{"formula": "interstitial H at the coincidence interface of Si-terminated NiSi2(111) with O-terminated α-quartz SiO2(0001)", "case": "solute coverage 1 atom per 0.88 nm², 7:4 coincidence cell, 19.1° rotation, SiO2 strained 2.4% and 2.4%", "xc": "r²SCAN", "remark": "this method missed its lab check; an idealized interface, with no sites tried inside the SiO2; the partner has distorted; the conductor would break within itself first; the bare oxygen-rich face may have a lower form", "Rice-Wang ΔW_sep per solute, solute retained on the cleaved NiSi2 surface (< 0 embrittling) [eV]": -0.40, "change in ideal work of separation per unit area on solute segregation, solute remaining on the NiSi2 surface [J/m2]": -0.07}
{"formula": "zinc-blende InAs", "sg": "F-43m", "case": "H on As's site, neutral, H relaxed off the site, like an interstitial beside a vacancy, 1e20 defects/cm³, 300 K, relaxation-time approximation", "xc": "HSE06 (partly with r²SCAN force constants) + T-matrix and Boltzmann transport", "remark": "the same calculation in r2SCAN missed its lab check; from a small supercell, whose images affect the defect strongly", "phonon frequency at 50% cumulative lattice thermal conductivity [THz]": 0.75, "Λph at 50% cumulative κph [nm]": 410}
{"formula": "non-crystalline In-Ga oxide of metal composition In:Ga = 2:1", "case": "O atom (neighbours Ga at 2.03 Å (which has 5 O), In at 2.08 Å (4 O), In at 2.14 Å (6 O); 2.39 Å from the defect) at an O vacancy (charge +2; the missing O was bonded to 4 In; nearest metals In at 2.2 Å, In at 2.4 Å, In at 2.6 Å, In at 2.7 Å and In at 3.5 Å)", "xc": "HSE06 ΔSCF on r²SCAN geometries", "remark": "not checked against measurements; a learned potential made the glass; without the cell's charged background, about 0.2 eV higher per unit of positive charge", "oxygen 1s core-level binding energy minus its mean value in the film without defects [eV]": -0.16}
{"formula": "RuF5 adsorbed on the Ru(0001) surface precovered with 9.8 × 10^14 O atoms/cm²", "case": "1.02 nm² of surface per periodic cell", "xc": "r²SCAN+rVV10//rev-vdW-DF2", "remark": "the same calculation in rev-vdW-DF2 missed its lab check on clean surfaces", "adsorption energy E_ads (negative = bound) [eV]": -2.61}
{"formula": "CH3CCH3 on the (101) face of Al/Cu-terminated θ-CuAl2", "xc": "r²SCAN+rVV10//rev-vdW-DF2", "remark": "the same calculation in rev-vdW-DF2 missed its lab check", "ΔEf [CH4(g)/H2(g) reference] [eV]": 2.60}
{"formula": "GaN(0001) with three Cl for every four top Ga atoms", "case": "recoil ejection of Cl from the surface, single recoil event of 4.642 eV, outermost Cl knocked outward at 0° to the surface normal, 1 Cl-Ga bond to the substrate, 1.05 nm² supercell at 0 K", "xc": "r²SCAN molecular dynamics", "rise in potential energy 10.46 fs into the simulation [eV]": 0.85, "rise in potential energy 23.32 fs into the simulation [eV]": 1.99, "rise in potential energy 38.99 fs into the simulation [eV]": 2.88, "rise in potential energy 55.83 fs into the simulation [eV]": 3.44, "rise in potential energy 75.48 fs into the simulation [eV]": 3.66}
{"formula": "amorphous HfO2 surface with OH at an areal density of 6.7 nm⁻²", "case": "intact adsorbed InCl3, adsorbate coverage of 0.84 per nm²", "xc": "r²SCAN on r²SCAN+rVV10 geometries", "remark": "one small patch, and a learned potential made the glass", "ΔE_vac relative to the adsorbate-free surface [eV]": 0.93}
{"formula": "rhodium", "sg": "No. 225", "case": "free-standing wire, 1.67 nm across and running along [110],, 43 atoms per unit cell, T = 300 K, transport along the wire axis", "xc": "PBEsol on rescaled r²SCAN geometries", "remark": "not checked against measurements; functionals differ widely on its moments", "ballistic conductance Gb [G₀]": 44.1, "ballistic conductance per unit cross-sectional area [×10¹⁵ S/m²]": 1.57, "ballistic conductance per unit area relative to bulk": 0.676, "conductivity normalised by its bulk value at the same constant τ": 0.391}